Computed values

Within DFT (r2SCAN), a nearest-neighbor C_i–Ge_C pair in cubic diamond (C) (charge state -2) (remark: such values missed their lab check; one k-point can split like atoms by about 0.3 eV) is found to have an initial-state shift in C 1s core-electron binding energy (ΔCEBE) from its perfect-crystal value, for a single atom 1.1 Å from the defect center of -4.52 eV, an initial-state C 1s ΔBE referenced to the defect-free host (1 atom, distance to defect center 1.2 Å, algebraic minimum over 2 nonequivalent sites at that distance) of -6.86 eV, an initial-state C 1s core-level binding energy shift relative to the pristine crystal for an atom 1.2 Å from the defect center (higher value of 2 inequivalent site types at that distance) of -5.91 eV, an initial-state EB(defective) − EB(pristine) for C 1s, averaged over 2 atoms 2.1 Å from the defect center of -2.03 eV, an initial-state EB(defective) − EB(pristine) for C 1s, averaged over 2 atoms 2.2 Å from the defect center of -2.49 eV and an initial-state EB(defective) − EB(pristine) for C 1s, averaged over 2 atoms 2.5 Å from the defect center of -2.82 eV.
Within DFT (r2SCAN), Cd_Si in 4H-SiC (P6_3mc) (4H, q = -2, Si site (4 × C at 1.88–1.89 Å)) (remark: such values missed their lab check) is found to have an initial-state ΔEB(C 1s) w.r.t. perfect crystal (avg. of 3 atoms at r = 2.2 Å from defect center, lower-valued of 2 site types at this r) of -1.73 eV and an initial-state C 1s core-level binding energy shift relative to the pristine crystal for an atom 2.2 Å from the defect center (higher value of 2 inequivalent site types at that distance) of -1.62 eV.